Calculated properties

We ran G0W0 from r²SCAN + r²SCAN+rVV10 relaxation energies on the Sb_Cd defect in ordered Mg0.75Cd0.25Te (P-43m) (alloy with ordered site occupancies) (remark: spin-orbit coupling matters here, and is left out; a charge may not be stable; the host's gap may be too narrow; not converged with the cell's size; not checked against measurements) and found that its trap level E_t − E_v (2+/+) is 0.41 eV.
When the removal of one surface atom as GeO(g) on Ge(110) with 1 ML on-top H (one per top Ge) and 26.5 O/nm² adsorbed (1.36 nm^2 surface supercell) is calculated with HSE06//r²SCAN+rVV10 (remark: not checked against measurements; a rebuilt layer, which a real surface needn't reach; an upper bound), the removal energy at the easiest site found, with any ligands taken from the surface is 2.17 eV.
We ran harmonic transition-state theory on r²SCAN+rVV10//rev-vdW-DF2 on the dissociation of adsorbed HCHO into CH2* and O* on Ru(0001) bearing 1.3 hexafluoroacetylacetonate per nm² (1.59 nm² cell, hfac: hexafluoroacetylacetonate) (remark: the same calculation in rev-vdW-DF2 missed its lab check on clean surfaces' barriers; any barrier to entering the layer is left out) and found that its log10 of the reactive uptake coefficient at 300 °C, excluding site blocking by the layer is 0.0.
When an O atom (neighbours Ga at 1.91 Å (which has 5 O), In at 2.07 Å (5 O), In at 2.25 Å (6 O)) in amorphous phase of In-Ga-Zn-O with 10:1:1 cation stoichiometry (no defects, quench #6, broadening = 1 eV, energy calibrated to expt. ZnO peak) is calculated with r²SCAN with a full core hole (remark: not checked against measurements; a learned potential made the glass), the O K-edge XAS peak cross-section (1st of 3 peaks) is 1.06 Mb, the maximum cross-section σ_max of O K-edge absorption peak 2 of 3 is 0.71 Mb and the O K-edge absorption cross section at the 3rd of 3 peaks is 0.53 Mb.
When a Li_Ga-Ti_Ga pair in beta-gallium oxide (charge +2, spin 3/2, on the Ga site with 4 O at a mean 1.84 Å and the Ga site with 6 O at a mean 2.00 Å, about Cs symmetry, nucleus: Ti with 6 O at 1.88 to 2.13 Å, part of the defect, 3.65 Å from the atom with the most spin) is calculated with DD-PBE0 on HSE06 geometries (remark: transition-metal guests' couplings missed their lab check; the ground state is unsure), the ⁴⁷Ti isotropic hyperfine coupling constant is 0.04 MHz and the dipolar hyperfine constant T for ⁴⁷Ti (A∥ = a_iso + 2T) is -0.04 MHz.
When interstitial S diffusion in rutile germanium dioxide (P42/mnm) (path: the lowest for long-range travel along one line, charge +2) is calculated with GGA-PBEsol (remark: a rival form or path lies close; not checked against measurements), the volume of migration, defined as +∂E_m/∂p is 1.5 Å3, the strain derivative of the migration barrier for biaxial strain in the (001) plane (tensile positive) is -194 meV/%, the min. dE_m/dε over orientations (uniaxial stress ∥ [100], tensile ε > 0) is -68 meV/% and the largest (most positive) strain coefficient of the migration energy among orientations, under uniaxial tension along [100] is -28 meV/%.
We ran PBEsol ΔSCF on r²SCAN+rVV10 geometries on a Mo atom (bonded to 2 O and 2 Cl, and to F of the surface) of intact adsorbed MoO2Cl2 on (0001)-oriented AlN with three-quarters of a monolayer of fluorine atoms, referenced to the topmost aluminum layer (θ = 1.00 nm⁻²) (remark: not checked against measurements; the slab has an unscreened polarization field; a bond of the surface opens; less sure, as electrons probably drifted into a level that the hole pulls down; less sure for a transition metal in a compound) and found that its Mo 3d5/2 core-level shift relative to Mo bonded to 2 O and 2 Cl in gas-phase MoO2Cl2 is 0.13 eV.
When an N atom (in C2H6N; bonded to 2 C, and to Si of the surface) of reacted ZrCp(NMe2)3 (split into C9H17N2Zr (on O) and C2H6N (on Si)) on dried a-SiO2 with strained, exposed Si atoms and 1.4 free OH groups per nm² (θ = 0.69 nm⁻²) is calculated with r²SCAN ΔSCF on r²SCAN+rVV10 geometries (remark: not checked against measurements; one small patch, and a learned potential made the glass; the surface is metastable, as it has a lower form; other products may be lower), the nitrogen 1s core-level binding-energy shift relative to gas-phase CpZr(NMe2)3 N bonded to 2 C and Zr, averaged over 3 atoms is 1.35 eV, the initial-state part of the N 1s shift (relative to N bonded to 2 C and Zr in gaseous ZrCp(NMe2)3, a mean over 3 such atoms) is 1.31 eV and the final-state (screening) part of the N 1s shift (relative to N bonded to 2 C and Zr in gaseous ZrCp(NMe2)3, a mean over 3 such atoms) is 0.04 eV.
When the reaction SiH2I2* → SiH2I* + I* on Co/Si-terminated CoSi(100) precovered with 5.1 I per nm² (1.17 nm² cell) is calculated with optB88-vdW//rev-vdW-DF2 (remark: the same calculation in rev-vdW-DF2 missed its lab check on clean surfaces' barriers; the layer rearranges into a higher form than its reference, and a lower one may exist; the search may have missed a lower arrangement of the layer; only an estimate, as no saddle converged; it binds differently on the clean surface), the transition-state energy relative to that on the clean surface, both referenced to the gas phase is 3.27 eV.
We ran PBE0-D3(BJ)/SMD//B3LYP-D4 on the aqueous cleavage of the Ge-O bond of Ge(OGeH3)2(OH)-OGeH3 (a cluster model of GeO2) by H3PO4 (3 further explicit waters, etchant at 1 mol/L, associative path) (remark: this method missed its lab check) and found that its Gibbs free energy of the product complex relative to the separated reactants at 25 °C is 9.3 kJ mol⁻¹.
When F on O's site next to Nb on Zr's site in monoclinic ZrO2 (P21/c) (charge 0, spin 1, on the O site with 3 Zr at a mean 2.09 Å, about C1 symmetry, nucleus: Nb with 6 O at 2.09 to 2.28 Å and 1 F at 2.22 Å, part of the defect and with the most spin) is calculated with DD-PBE0 on HSE06 geometries (remark: not checked against measurements), the C_Q(⁹³Nb) is -46.7 MHz.
We ran HSE06-D3(BJ)//r²SCAN+rVV10 with a CCSD(T) cluster correction on the etch step (*Si)2(*SiI)SiI + NH3(g) → (*Si)2(*SiI)Si(NH2) + HI(g) (NH3 replacing I) on I/Si(100)-(2×1) with I-Si-Si-I dimers (supercell cross-section 1.18 nm²) (remark: r2SCAN+rVV10 missed its lab check on barriers; a higher saddle may lie on the way; includes the strain of a crowded layer) and found that its E_act (adsorbed reactants → TS) is 0.80 eV, its E(TS) − E(separated reactants) is 0.67 eV and its reverse activation energy from an intermediate is 0.74 eV.
When the surface step CpAlCl2(a) → AlCl2(a) + Cp(a) on a RhAl(110) slab terminated by both Al and Rh is calculated with RPBE//rev-vdW-DF2 (remark: an adsorbate's ring lies on the surface, and has nearly left its metal), the E_TS − E_IS, with the adsorbed reactant as initial state is 0.18 eV.
When a Hf_Al-O_i pair in alpha-alumina (in the q = -1 charge state) is calculated with r2SCAN meta-GGA (remark: such values missed their lab check), the initial-state O 1s BE shift vs. pristine bulk (one atom at 2.8 Å from the defect center, highest-valued of 4 distinct environments there) is -0.01 eV, the initial-state ΔE_B(O 1s), defective minus perfect crystal, for a single atom 2.9 Å from the defect centre (lower signed value of 2 site types there) is -0.39 eV, the initial-state chemical shift of the oxygen 1s binding energy, referenced to the perfect lattice, for the atom with the higher value of 2 distinct kinds lying 2.9 Å from the centre of the defect is -0.19 eV, the O 1s binding-energy shift from the defect-free crystal in the initial-state approximation (average of 2 atoms 3.2 Å from the defect center) is -0.26 eV, the O 1s E_B(defective) − E_B(pristine) in the initial-state picture for an atom 3.9 Å from the defect centre is -0.76 eV and the O 1s E_B(defective) − E_B(pristine) in the initial-state picture for an atom 4.5 Å from the defect centre is -0.64 eV.
We ran PBEsol + non-self-consistent spin-orbit coupling on rescaled r²SCAN geometries on a freestanding 1.18 nm (100) film of AlMo3 (Pm-3n) (9-layer slab, Al/Mo-terminated on both sides) and found that its density of states at the Fermi level is 0.747 states/(eV atom).
When interstitial Ga in amorphous TiN (largest interstitial voids as initial sites, relaxed, arithmetic mean over sites) is calculated with r2SCAN meta-GGA (remark: a learned potential made the glass), the net atomic charge of Ga from Bader analysis, saddle point of the easiest hop is -0.12 e, the QTAIM atomic volume of Ga at the saddle point of the hop with the smallest migration barrier is 16.4 Å3, the local moment on the Ga atom at the top of the lowest migration barrier is 0 Bohr magnetons and the d_NN(Ga) at the saddle point of the lowest-barrier hop is 2.12 Å.
When an O atom (bonded to 3 In; 3.19 Å from the defect) at an O vacancy with one H 4.0 Å away (charge -1; as H on metal; the missing O was bonded to 2 In and 1 Ga; the metals nearest to the vacant site are Zn at 1.7 Å, In at 2.0 Å, In at 2.5 Å, Zn at 3.0 Å and Ga at 3.5 Å) in amorphous InGaZnO4 generated with a cooling rate of 270 K/ps is calculated with r2SCAN meta-GGA (remark: not checked against measurements; a learned potential made the glass; it may ionize in a larger cell; metals trap two of the electrons, and in HSE06 such forms are almost never as stable as charge +1; without the cell's charged background, about 0.2 eV higher per unit of positive charge; with the core hole its sign may differ), the initial-state O 1s core-level binding energy shift relative to the O average in the defect-free film is -0.68 eV and the O 1s BE shift (initial state only, same atom, defective minus pristine) is -0.11 eV.
When a C_O-W_Hf pair in ordered Hf0.5Zr0.5O2 (Pc) (polar orthorhombic phase, Hf and Zr in alternate (001) planes, charge -2, on the O site with 2 Hf at 2.13 to 2.25 Å and 2 Zr at 2.13 to 2.26 Å, atom: W with 1 C at 1.87 Å and 5 O at 2.10 to 2.21 Å, part of the defect) is calculated with r2SCAN meta-GGA, the ground-state q_Bader(W) is 2.01 e.
When zinc blende Al0.75Sc0.25N with C on 4.17% of the anion sites and O on 4.17% of the anion sites (fully relaxed, single Al36Sc12C2N44O2 SQS) is calculated with r²SCAN+rVV10, the mean atomic charge of Al from Bader analysis is 2.48 e, the mean atomic charge of Sc from Bader analysis is 1.87 e, the mean atomic charge of N from Bader analysis is -2.33 e, the mean atomic charge of O from Bader analysis is -1.63 e and the mean atomic charge of C from Bader analysis is -3.04 e.
We ran CCSD(T)//ωB97X-D3(BJ) on the gas-phase protolysis Hf(CH3O)2Cl2 + CH3OH → Hf(CH3O)3Cl + HCl (remark: the same calculation in ωB97M-V missed its lab check on transition metals' reaction enthalpies) and found that its enthalpy of reaction at 298 K is 20.5 kJ mol⁻¹.
When one Ar atom in Hf2Si2O5N2 (amorphous) (at one cell's bottleneck, in a ring of 4 Hf, 1 Si and 5 O atoms, centred 1.85 Å from the nearest atom of the undisturbed glass, closest contact Ar to Hf 2.42 Å) is calculated with transition-state theory on r²SCAN+rVV10 (remark: not checked against measurements; a learned potential made the glass; bonds of the glass change; uncertain by an order of magnitude or more; a real film may be far more permeable), the log₁₀[P/(mol m⁻¹ s⁻¹ Pa⁻¹)] (that cell, dilute gas, 25 °C) is -88.5, the log₁₀[P/(mol m⁻¹ s⁻¹ Pa⁻¹)] (that cell, dilute gas, 200 °C) is -61.0, the log₁₀[P/(mol m⁻¹ s⁻¹ Pa⁻¹)] (that cell, dilute gas, 400 °C) is -47.1 and the log₁₀[P/(mol m⁻¹ s⁻¹ Pa⁻¹)] (that cell, dilute gas, 900 °C) is -33.0.
We ran TASK on C on N's site near the interface of Al2O3 on GaN(0001) (1.5 Å into the GaN from interface 1, the Ga face, (0001), of GaN against Al2O3) (remark: one site in one model; a metastable level in HSE06; includes a wider rearrangement of the stack; the same calculation in HSE06 missed its lab check) and found that its E_t − E_v (+2/+1), GaN is 0.33 eV.
When one N2 molecule in MgSiO3 (amorphous) (at one supercell's bottleneck, with a closest N–O contact of 2.28 Å and its centre 1.95 Å from the nearest atom of the empty host) is calculated with rev-vdW-DF2 on r²SCAN+rVV10 geometries (remark: not checked against measurements; a learned potential made the glass; bonds of the glass change; a lower path may be missing), the activation energy for permeation, from the gas phase to the top of the easiest path through the glass is 2.80 eV and the E_a for diffusion (highest transition state on the easiest route through the glass vs. the most stable site) is 2.22 eV.
We ran RPBE ΔSCF on r²SCAN+rVV10 geometries on a surface Cu atom (bonded to 9 Cu, and to O of the adsorbate; 0.1 Å above the adsorbate-free surface's top heavy atom; one of 2 alike) beside intact adsorbed Ti(OMe)4 on bare Cu(111) slab (θ = 1.14 nm⁻²) (remark: its lab check passed, but had no case like this) and found that its Cu 2p3/2 core-level binding energy (CLBE, Fermi-level reference, aligned to one measured peak) is 932.53 eV and its Cu 2p3/2 binding energy shift relative to the substrate peak is -0.28 eV.